Computed values

Formula	Space group	experimental value	Method	Result
LuScBr$_3$Cl$_3$	R3	-	GGA-PBE	density 3.33 g/cc; energy above the lowest-energy combination of other phases 5 meV atom⁻¹; cohesive energy 4.10 eV per atom
SrMn3O4	Pm-3n	-	r2SCAN+U	total magnetic moment per atom 0.00 μ_B/atom
Ba2CeNbO6	C2/m	-	r²SCAN	calculated electronic band gap 0.00 eV
BiTh$_2$ON	Cmme	-	r2SCANh	heat of formation -2.43 eV per atom
Li$_2$CdGeSe$_4$	I$\bar{4}$2m	-	r²SCAN	total magnetic moment per atom 0.00 μ_B/atom
CsVCl3	Pm-3m	-	constrained RPA (on PBEsol's bands without spin)	partially screened Coulomb interaction U of the frontier d bands (cRPA) 4.3 eV; intra-atomic exchange parameter J$_{cRPA}$ for the frontier d states 0.42 eV; U_cRPA/W for the frontier d states 1.44; interionic electron-transfer cost normalised to the hopping-induced spread of the orbitals 2.38
alabandite (MnS)	-	Néel temperature = 160 K (α, approximate)	r2SCAN linear response, Monte Carlo	AFM transition temperature T_N from linear-response J$_{ij}$ 182 K
beta-Ni$_3$Sb	Fm$\bar{3}$m	-	r²SCAN	discrepancy between the Ni d states below the Fermi level and those of Pd 0.67 eV
Bi$_2$Ge$_2$O$_7$	P$\bar{1}$	-	r²SCAN	mean atomic volume 14.7 Å^3/atom
CsCoMnTe$_2$	I$\bar{4}$m2	-	a learned potential, on a structure that the potential relaxed and DFT didn't	equilibrium volume V$_0$ from ML force field relaxation only (no DFT relaxation) 29.55 Å^3/atom; MLIP formation energy (MLIP-relaxed structure, no DFT relaxation) -0.613 eV per atom; energy relative to competing phases from a machine-learning potential, on a geometry optimized with the potential but not with DFT 114 meV atom⁻¹
monoclinic BaBiO$_3$	C2/m	-	r2SCAN+rVV10	total magnetic moment per atom 0.00 μ_B/atom
NbAsTe	Immm	-	r2SCAN+rVV10	shear modulus of elasticity 59 GPa; modulus of elasticity 148 GPa